reaction Ir(MeCp)(cod)* → Ir(cyclo[C(CH2)CHCHCHCH])(cod)* + H* on Ir(211) precovered with 7.7 CO per nm², 1.82 nm² cell, cod: 1,5-cyclooctadiene | rev-vdW-DF2 (remark: this method missed its lab check on clean surfaces' barriers; it binds differently on the clean surface) | energy of the transition state less that on the clean surface, both relative to the gas: 3.07 eV
decomposition of MoOI3* into MoI3* and O* over the Mo/Si-terminated (110) facet of MoSi2 in its tetragonal phase | rev-vdW-DF2 (remark: this method missed its lab check; the barrier may be far too high, as the top wasn't joined to the reactant; no saddle, as the path falls straight to the products) | energy of the proposed path's top above the adsorbed reactant: 0.84 eV
rutile tin dioxide (No. 136), Ag substitutional on Sn (Ag_Sn), spin magnetic moments of 0 and 1 μB in charge states +1 and 0, respectively | hybrid DFT (HSE06) | mass-weighted displacement ΔQ between the charge states (+1/0): 1.55 amu^½ Å | largest displacement of an atom between the charge states (+1/0): 0.16 Å
bond cleavage in SiH2I2* giving SiHI2* + H* on Si-terminated C54-TiSi2(111) after preadsorption of 5.9 I atoms nm⁻², 1.36 nm² surface supercell | r2SCAN+rVV10//rev-vdW-DF2 (remark: not checked against measurements; the surface itself rearranges; the layer rearranges into a higher form than its reference, and a lower one may exist; the layer has a lower arrangement that the search missed) | reaction energy (each species adsorbed separately): 0.18 eV
the reaction HfH(NH2)Cl2* → HfH(NH2)Cl* + Cl* on Hf/N-terminated HfN(100) | optB88-vdW//rev-vdW-DF2 (remark: this method puts whole depositions too far uphill) | reaction energy (each species adsorbed separately): 0.68 eV
additional Cl atom in a-Mo2C, in one cell, at the most stable site, with nearby atoms Mo 2.34, Mo 2.41, Mo 2.44, Mo 2.54, Mo 2.70, Mo 2.95, Mo 2.99 Å away, without zero-point energy | PBEsol on rescaled r2SCAN geometries (remark: not checked against measurements; the glass itself settled at a site, which makes this unsure; a most stable site has a host atom moved to another place, and a lower one may have been missed; a learned potential made the glass) | solution energy at the most stable site (per atom, from Cl2 gas): 0.88 eV
O dangling bond (backed by one Si) with added OH near the interface of SiO2 on Si(001) (model 2), in the amorphous SiO2, 3.8 Å away from interface 2 | hybrid DFT (HSE06) (remark: one site in one model; its depth differs with its charge; the site was built around H, so may be tight; a lower structure may be missing; not checked against measurements) | binding energy (positive if bound) relative to a free OH radical (Fermi level at the VBM of Si): 1.63 eV | binding energy (positive if bound) relative to a free OH radical (Fermi level at mid-gap of Si): 1.06 eV | binding energy (positive if bound) relative to a free OH radical (Fermi level at the CBM of Si): 0.50 eV
rutile GeO2(110) fluorinated to 5.6 terminal F and 5.6 bridging F per nm², etch step *GeF + HF(g) → *GeF-F + H (on 1 O) (HF splitting its H-F bond), 1.07 nm² supercell | r2SCAN+rVV10 (remark: sensitive to the slab's thickness) | highest occupied level of the slab (before the step, relative to vacuum): -9.76 eV | lowest unoccupied level of the slab (before the step, relative to vacuum): -7.01 eV